First-principles data

PBEsol predicts that the band of the rock of SiH3 bonded to O (2 modes per cell) at the reacting site before the step O-SiH3* + H2O → O-SiH2(OH)* + H2 (earlier: SiH3(NiPr2) binds at O-H and loses NiPr2 as HNiPr2) on hydroxylated α-cristobalite SiO2(101) (single silanols, 4.9 OH/nm²) (slab model with a cell area of 1.6 nm²) (remark: such values missed their lab check in r2SCAN+rVV10) has an intensity-weighted band centre (harmonic) of 706 cm-1. PBEsol predicts that the band of the bend of SiH bonded to three Si (2 modes per cell) at the reacting site after the step SiH2* → SiH* + H* (bridging neighbouring atoms of two dimers in one row (Si and Ge)) on otherwise clean Si(001)-2×1 (2.4 nm² cell) (remark: the product may have lower forms) has an intensity-weighted band centre (harmonic) of 578 cm-1. PBEsol at r2SCAN's lattice gives a pair made of a C atom occupying a Si lattice site and a P atom occupying a Si lattice site in beta-Si3N4 (charge -3, C1 symmetry, local vibrational mode: the highest of 5 found about its light atoms, mainly a stretch of N-P) (remark: the defect has a further local mode, which wasn't calculated; further local modes may be missing) a mode frequency (harmonic) of 1365 cm-1. r2SCAN predicts that a pair made of a C atom occupying an O lattice site and an interstitial H atom in ferroelectric orthorhombic HfO2 (charge -3, at a 4-fold site of O, C1 symmetry, local vibrational mode: the 3rd highest of 4) has a mode frequency (harmonic) of 1083 cm-1.